Computed values

* W2TiMoS8 [Pmm2], neutral H interstitial, 24-atom cell, from the pure elements: PET-MAD-S 1.6 (machine-learned potential) (remark: doubtful: it includes the strain energy of another functional's geometry) defect formation energy 0.1 eV
* Ga2Al2NP3 [P1, no. 1], neutral Ga_P defect (site 2 of 3), 32-atom cell, μi = μi(pure element): PBEsol defect formation energy 2.6 eV
* RuI3 [P63/mcm], neutral I interstitial, 24-atom cell, I-rich: r2SCAN+rVV10 (remark: doubtful: the cells may differ in a second way, such as a distortion that only some of them made, so their differences needn't come from the stated change) defect formation energy 1.1 eV
* RaCdSbF [P4/nmm], neutral Cd-on-Sb antisite, 32-atom cell, from the pure elements: r²SCAN (remark: doubtful) defect formation energy 1.8 eV
* K2NiF4-type K2ZnF4, neutral O_i defect, 35-atom cell, μi = μi(pure element): SevenNet-l3i5 (machine-learned potential) defect formation energy 2.5 eV
* Mg2Zn3Se4Te [R3m, no. 160], neutral Va_Mg defect (next to 1 Se and 3 Te), 40-atom cell, μi = μi(pure element): PBEsol+D3(BJ) (remark: doubtful: it includes the strain energy of another functional's geometry) defect formation energy 3.1 eV
* Ti2MoSi2 [P4/mbm, no. 127], neutral Ti_Mo defect, 40-atom cell, μi = μi(pure element): PBEsol defect formation energy -0.4 eV
* Pt9In2Bi [P4/mmm, no. 123], neutral Bi_In defect, 24-atom cell, μi = μi(pure element): mBEEF (remark: doubtful: it includes the strain energy of another functional's geometry) defect formation energy 1.8 eV
* BaPd3Ga4 [P4/mmm, no. 123], neutral Va_Ba defect, 32-atom cell, μi = μi(pure element): SOGGA (remark: doubtful: it includes the strain energy of another functional's geometry) defect formation energy 4.0 eV
* MgZn2O3 [P-3m1, no. 164], neutral H_i defect, 48-atom cell, μi = μi(pure element): PBEsol (remark: doubtful) defect formation energy 2.0 eV
* GeSiC3 [Cm, no. 8], neutral Va_Ge defect (site 1 of 2), 50-atom cell, μi = μi(pure element): PET-OMAD-S (machine-learned potential) defect formation energy -0.8 eV
* GeSi4O10 [F222, no. 22], neutral Ge_Si defect, 30-atom cell, μi = μi(pure element): HSE06 defect formation energy 3.8 eV